InWO3 (Pm-3m); PBEsol; formation energy -1.6 eV per atom
ordered Al0.125Ga0.875N (F-43m); PBEsol+D3(BJ) (remark: doubtful: it includes the strain energy of another functional's geometry); formation energy -0.7 eV per atom
VAuZn2 (P4/mmm); PBEsol; formation energy -0.1 eV per atom
BaSrZrSnO6 (I-4); SCAN; formation energy -3.1 eV per atom
TaWSi4 (C2/m); PBE (remark: doubtful: it includes the strain energy of another functional's geometry); formation energy -0.4 eV per atom
Cd3SeTe2 (Imm2); r2SCAN; formation energy -0.6 eV per atom
ZrWMo2Se2Te6 (Pm); r2SCAN+rVV10 (remark: doubtful: it includes the strain energy of another functional's geometry); formation energy -0.4 eV per atom
ordered Cd2Sn0.5Si0.5O4 (F-43m); r2SCAN (remark: doubtful: it includes the strain energy of another functional's geometry); formation energy -1.7 eV per atom
Y166 (P6/mmm); PBE; formation energy -0.1 eV per atom
TiMoN2 (P-3m1); PET-OMat-S (machine-learned potential); formation energy -1.0 eV per atom
ThNi (Pnma); PET-OMat-S (machine-learned potential); formation energy -0.4 eV per atom
ordered Mg0.25Cd0.25Zn0.5O (Amm2); r2SCAN (remark: doubtful: it includes the strain energy of another functional's geometry); formation energy -1.8 eV per atom
ordered Sc0.6Ga0.2Al0.1In0.1N (Amm2); PET-OMat-S+D3(BJ) (machine-learned potential); formation energy -1.4 eV per atom
GeBiSbTe4 (R3m); r2SCAN+rVV10 (remark: doubtful: it includes the strain energy of another functional's geometry); formation energy -0.1 eV per atom
Ta2NbCN2 (Amm2); LDA (remark: doubtful: it includes the strain energy of another functional's geometry); formation energy -1.1 eV per atom
3R-molybdenum diselenide; LDA; formation energy -0.7 eV per atom [lab value: MoSe2 (P63/mmc): formation enthalpy = -234.4 kJ/mol (298 K, fluorine combustion calorimetry)]